First-principles data

At the r2SCAN level, ThFe5 in P6/mmm shows an absorption of a small sphere in water (400 to 700 nm) of 14 μm²/μm³ and an absorption of a small sphere in water (700 to 1350 nm) of 4.3 μm²/μm³.
At the r2SCAN level, MgCu6Al8 in R-3 shows an absorption of a small sphere in water (400 to 700 nm) of 8.6 μm²/μm³ and an absorption of a small sphere in water (700 to 1350 nm) of 5.8 μm²/μm³.
At the r2SCAN level, Ta6O in C2/m shows an absorption of a small sphere in water (400 to 700 nm) of 13 μm²/μm³ and an absorption of a small sphere in water (700 to 1350 nm) of 4.2 μm²/μm³.
At the r²SCAN+rVV10 level, AuAsTe4 in C2/m shows an absorption of a small sphere in water (400 to 700 nm) of 9.0 μm²/μm³ and an absorption of a small sphere in water (700 to 1350 nm) of 0.97 μm²/μm³.
According to r2SCAN, A15 Cr3Si has an absorption of a small sphere in water (400 to 700 nm) of 8.6 μm²/μm³ and an absorption of a small sphere in water (700 to 1350 nm) of 3.1 μm²/μm³.
At the r2SCAN level, Ag2TeO4 in Fddd shows an absorption of a small sphere in water (400 to 700 nm) of 10 μm²/μm³ and an absorption of a small sphere in water (700 to 1350 nm) of 2.6 μm²/μm³.
According to r2SCAN, Ti2NiAl in I4/mmm has an absorption of a small sphere in water (400 to 700 nm) of 13 μm²/μm³ and an absorption of a small sphere in water (700 to 1350 nm) of 5.2 μm²/μm³.
According to r2SCAN, Mg2Zn in P-62m has an absorption of a small sphere in water (400 to 700 nm) of 5.7 μm²/μm³ and an absorption of a small sphere in water (700 to 1350 nm) of 1.6 μm²/μm³.